We ran MACE-MPA-0 (machine-learned potential) on copper scandium oxide (CuScO2) (Pna21) and found that its lowest ω_opt(Γ) (< 0 if imaginary) is 19.99 cm^-1.
When zinc aluminate spinel (Fd-3m) (-3% biaxial strain in the (110) plane, other dimensions held) is calculated with rigid-ion Morse (force field), the strain energy Es is 29.59 meV atom⁻¹ and the mean biaxial stress (tension positive) is -18.06 GPa.
We ran MACE-MPA-0 (machine-learned potential) on HgZn2SeTe2 (Cm) and found that its ΔHf is -0.43 eV per atom.
When BeRbP (P63/mmc) is calculated with PBEsol, the ΘD (elastic) is 388.4 K.
When fluorine (F) (Cmce) (at 1 GPa) is calculated with r2SCAN+D3(BJ), the calculated bandgap is 3.82 eV.
When Bi2Mg2AsP (C2) is calculated with HSE06 (remark: doubtful: the cell and its end members may not have kept one structure), the energy relative to the composition-weighted average of Mg2AsP3 and Mg2Bi3As in their C2 forms is 28.25 meV atom⁻¹.
We ran HSE06 on MoSnS3Te (P3m1) (remark: doubtful: it includes the strain energy of another functional's geometry) and found that its ΔHf is -0.30 eV per atom.
We ran PBEsol on Ca4H6BrCl (C2/m) (+0.75% biaxial strain in the (010) plane) and found that its lowest ω_opt(Γ) (< 0 if imaginary) is 96.62 cm^-1, its average electronic part of the relative permittivity is 5.028 and its zero-frequency electronic refractive index (directional average) is 2.242.
We ran r2SCAN on Ni2LaCaSi4 (Amm2) (at 2 GPa) and found that its atomic volume is 17.1 Å3/atom.
We ran r2SCAN on ZrBa2Li2Se5 (C2/m) and found that its mean Se–neighbor distance (2 nearest neighbors) is 2.581 Å.
When TiWRuAl3 (Amm2) is calculated with SevenNet-0 (machine-learned potential), the incompressibility is 163 GPa.
We ran PET-OMat-S (machine-learned potential) on rhombohedral barium titanate (R3m) (+2% biaxial strain in the (10-10) plane) and found that its strain energy Es is 3.539 meV atom⁻¹ and its mean biaxial stress (tension positive) is 2.094 GPa.
We ran PET-MAD-S 1.6 (machine-learned potential) on Ga4Re3MnSi4 (I4mm) (-1.5% uniaxial strain along [110]) and found that its lowest ω_opt(Γ) (< 0 if imaginary) is 104.5 cm^-1.
When Sc2Ag2S3Se (C2) (+2% biaxial strain in the (001) plane) is calculated with mBEEF, the calculated smallest valence-to-conduction band gap at the same k-point is 2.391 eV.
We ran PBEsol on Sn2SSe3 (C2) and found that its effective mass of electrons is 0.19 m_0.
When ZrSnPt3Se10 (P3m1) (at 6 GPa) is calculated with r2SCAN+D3(BJ), the a-axis length is 3.709 Å, the c-axis lattice parameter is 25.70 Å, the crystal density is 8.597 g/cc, the average distance from each atom to its closest neighbor is 2.558 Å, the shortest bond length from Sn to its first coordination sphere is 2.655 Å and the longest Sn bond length in the first coordination shell is 2.670 Å.
When RuRhPtAl3 (Amm2) (+1.5% biaxial strain in the (001) plane) is calculated with r2SCAN+SOC, the density of states within about 0.2 eV of the Fermi energy is 0.215 states/eV per atom.
When LaAt3 (Cmcm) is calculated with PET-MAD-S 1.6+D3(BJ) (machine-learned potential) (remark: without LO-TO splitting), the highest phonon wavenumber at q = 0 (without LO–TO splitting) is 127 cm^-1.
When SrMg2AsBi (P3m1) is calculated with B3PW91, the calculated smallest valence-to-conduction band gap at the same k-point is 1.497 eV.
When Cu2ZrP2 (P-3m1) (+3% uniaxial strain along [0001]) is calculated with r2SCAN (remark: without LO-TO splitting), the highest phonon wavenumber at q = 0 (without LO–TO splitting) is 335 cm^-1.
When PdPt2Bi2 (R-3m) is calculated with PBEsol, the atomic volume is 20.9 Å3/atom.
When GaCuSTe (I212121) is calculated with PBEsol (remark: without LO-TO splitting), the highest phonon wavenumber at q = 0 (without LO–TO splitting) is 296 cm^-1.
When cubic strontium chloride (-0.8% uniaxial strain along [110]) is calculated with r2SCAN, the calculated bandgap is 5.98 eV. In the lab, unstrained SrCl2 (Fm-3m) shows a band gap of 7.5 eV.
We ran PET-OMat-S (machine-learned potential) on NbRbF3 (Pm-3m) and found that its highest Gamma-point phonon wavenumber of the calculated cell is 499.6 cm^-1.